1. PbB₂GeO₆ (R3̄), -1.5% biaxial strain in the (0001) plane: CHGNet 0.3.0 (machine-learned potential) energy difference ΔE with respect to the unstrained lattice 3.838 meV/atom, avg. in-plane stress (+ = tension) -3.251 GPa
2. Zr2TiPdSi4 (Pm), -1.2% biaxial strain in the (001) plane: PET-MAD-S 1.6 (machine-learned potential) energy difference ΔE with respect to the unstrained lattice 3.497 meV/atom, avg. in-plane stress (+ = tension) -2.755 GPa
3. TiTaCo₆ (P4/mmm), +4.5% biaxial strain in the (100) plane, other dimensions held: EAM (force field) energy difference ΔE with respect to the unstrained lattice 54.58 meV/atom, avg. in-plane stress (+ = tension) 14.04 GPa
4. Ba₂SrTi₃O₉ (P4/mmm), -1.5% uniaxial strain along [100]: PET-OMat-S (machine-learned potential) energy difference ΔE with respect to the unstrained lattice 2.230 meV/atom, applied uniaxial stress (σ > 0 for tension) -3.754 GPa
5. ordered AlAs₀.₈₇₅Sb₀.₁₂₅ (Pm), +2.4% uniaxial strain along [010]: MACE-MPA-0 (machine-learned potential) energy difference ΔE with respect to the unstrained lattice 3.671 meV/atom, applied uniaxial stress (σ > 0 for tension) 2.040 GPa
6. Pt2Mo-type VNi₂, -3% uniaxial strain along [010]: MEAM (force field) (remark: doubtful: it relaxed to a cell whose proportions differ from the given one's by over 8%) energy difference ΔE with respect to the unstrained lattice 14.60 meV/atom, applied uniaxial stress (σ > 0 for tension) -11.41 GPa
7. scandium aluminate (ScAlO₃) (R32), -0.75% biaxial strain in the (10-10) plane: PET-OMAD-S (machine-learned potential) energy difference ΔE with respect to the unstrained lattice 1.221 meV/atom, avg. in-plane stress (+ = tension) -2.634 GPa
8. Al₃As₂Sb (I4̄m2), +1% biaxial strain in the (001) plane: PBE energy difference ΔE with respect to the unstrained lattice 1.497 meV/atom, avg. in-plane stress (+ = tension) 0.924 GPa
9. ordered In₀.₂₅Al₀.₇₅P₀.₂₅As₀.₇₅ (Pm), -2.4% uniaxial strain along [001]: PET-OMat-S (machine-learned potential) energy difference ΔE with respect to the unstrained lattice 4.094 meV/atom, applied uniaxial stress (σ > 0 for tension) -2.263 GPa
10. ordered CuIn₀.₂₅Ga₀.₇₅O₂ (C2/m), +1.6% biaxial strain in the (001) plane: MACE-MPA-0 (machine-learned potential) energy difference ΔE with respect to the unstrained lattice 4.003 meV/atom, avg. in-plane stress (+ = tension) 3.281 GPa
11. MgTiGeO5 (Amm2), +2.4% biaxial strain in the (010) plane, other dimensions held: SevenNet-l3i5 (machine-learned potential) energy difference ΔE with respect to the unstrained lattice 13.25 meV/atom, avg. in-plane stress (+ = tension) 7.268 GPa
12. InAg3O2 (Cmce), -0.5% biaxial strain in the (100) plane: PET-OMat-S (machine-learned potential) (remark: doubtful: it relaxed to a cell whose proportions differ from the given one's by over 8%) energy difference ΔE with respect to the unstrained lattice 0.145 meV/atom, avg. in-plane stress (+ = tension) -0.161 GPa
13. Pd₂Au (Immm), +2.25% shear strain between [100] and [010]: PET-MAD-S 1.6 (machine-learned potential) energy difference ΔE with respect to the unstrained lattice 1.613 meV/atom, shear stress τ 1.430 GPa
14. RbGa₃ (I4̄m2), +2.4% biaxial strain in the (100) plane, other dimensions held: SevenNet-0+D3(BJ) (machine-learned potential) energy difference ΔE with respect to the unstrained lattice 6.328 meV/atom, avg. in-plane stress (+ = tension) 1.585 GPa
15. ordered W₀.₆Mo₀.₄ (Fmmm), -3.6% biaxial strain in the (100) plane, other dimensions held: EAM (force field) energy difference ΔE with respect to the unstrained lattice 94.42 meV/atom, avg. in-plane stress (+ = tension) -28.11 GPa
16. LiNbO3-type magnesium metastannate, -3% uniaxial strain along [0001]: PBEsol energy difference ΔE with respect to the unstrained lattice 6.970 meV/atom, applied uniaxial stress (σ > 0 for tension) -6.318 GPa
17. orthorhombic BaCl2 (Pnma), +1.5% biaxial strain in the (100) plane, other dimensions held: PET-OMat-S (machine-learned potential) energy difference ΔE with respect to the unstrained lattice 2.239 meV/atom, avg. in-plane stress (+ = tension) 0.731 GPa
18. Sn2GeSi3N8 (C2), +1.6% biaxial strain in the (001) plane, other dimensions held: PET-OMat-S (machine-learned potential) energy difference ΔE with respect to the unstrained lattice 8.259 meV/atom, avg. in-plane stress (+ = tension) 6.827 GPa
19. silica (SiO₂) (P6₂22), +2% uniaxial strain along [0001], other dimensions held: PET-OMAD-S (machine-learned potential) energy difference ΔE with respect to the unstrained lattice 3.272 meV/atom, applied uniaxial stress (σ > 0 for tension) 3.760 GPa
20. calcite-type gallium borate (R3̄c), +3% biaxial strain in the (10-10) plane: PET-MAD-S 1.6 (machine-learned potential) energy difference ΔE with respect to the unstrained lattice 16.79 meV/atom, avg. in-plane stress (+ = tension) 9.726 GPa
21. Ti₃V₂CN₄ (R3̄m), +1.2% uniaxial strain along [11-20]: GFN1-xTB (tight binding) energy difference ΔE with respect to the unstrained lattice 1.254 meV/atom, applied uniaxial stress (σ > 0 for tension) 3.447 GPa
22. Ta2V3Si (P63/mmc), +1.5% biaxial strain in the (0001) plane: SevenNet-0 (machine-learned potential) energy difference ΔE with respect to the unstrained lattice 5.124 meV/atom, avg. in-plane stress (+ = tension) 3.672 GPa
23. ordered Hg₀.₂₅Zn₀.₇₅Te (P3m1), -1.5% biaxial strain in the (11-20) plane: PET-MAD-S 1.6 (machine-learned potential) energy difference ΔE with respect to the unstrained lattice 3.360 meV/atom, avg. in-plane stress (+ = tension) -1.226 GPa
24. Cu2O (Pn-3m), -1.2% biaxial strain in the (001) plane: MACE-MPA-0 (machine-learned potential) energy difference ΔE with respect to the unstrained lattice 0.726 meV/atom, avg. in-plane stress (+ = tension) -0.707 GPa
25. ordered Ga₀.₇₅Al₀.₂₅N (P3m1), +1% biaxial strain in the (0001) plane: GFN1-xTB (tight binding) energy difference ΔE with respect to the unstrained lattice 1.667 meV/atom, avg. in-plane stress (+ = tension) 2.053 GPa
26. ScTaCl8 (P2), +2% biaxial strain in the (001) plane, other dimensions held: PET-OMat-S+D3(BJ) (machine-learned potential) energy difference ΔE with respect to the unstrained lattice 2.296 meV/atom, avg. in-plane stress (+ = tension) 0.655 GPa
27. ordered Mg₀.₅Zn₀.₂₅Cd₀.₂₅O (P4̄m2), +1% uniaxial strain along [110]: RPBE energy difference ΔE with respect to the unstrained lattice 0.237 meV/atom, applied uniaxial stress (σ > 0 for tension) 0.567 GPa
28. Pb₃S₂Se (Immm), +1.5% uniaxial strain along [100], other dimensions held: optB88-vdW energy difference ΔE with respect to the unstrained lattice 1.707 meV/atom, applied uniaxial stress (σ > 0 for tension) 1.252 GPa
29. fluorite-type CoSi2 (Fm-3m), +3% uniaxial strain along [111]: GFN1-xTB (tight binding) energy difference ΔE with respect to the unstrained lattice 5.006 meV/atom, applied uniaxial stress (σ > 0 for tension) 3.663 GPa
30. ordered GeS₀.₂₅Se₀.₇₅ (Pm), +1% uniaxial strain along [001]: LDA energy difference ΔE with respect to the unstrained lattice 0.438 meV/atom, applied uniaxial stress (σ > 0 for tension) 0.654 GPa
31. CdI2-type nickel dioxide, +0.75% biaxial strain in the (0001) plane: PET-OMAD-S+D3(BJ) (machine-learned potential) energy difference ΔE with respect to the unstrained lattice 1.266 meV/atom, avg. in-plane stress (+ = tension) 2.804 GPa
32. wurtzite beryllium oxide (P6₃mc), -0.8% uniaxial strain along [0001]: PET-OMAD-S+D3(BJ) (machine-learned potential) energy difference ΔE with respect to the unstrained lattice 0.646 meV/atom, applied uniaxial stress (σ > 0 for tension) -3.812 GPa